Calculated properties

## orthorhombic Sr3AsP (#59)
DFT-r2SCAN results
CBM effective mass: 0.24 mₑ

## orthorhombic ordered Cs1.5Rb0.5NiO2 (#38)
PBEsol+U results
calculated energy band gap: 2.35 eV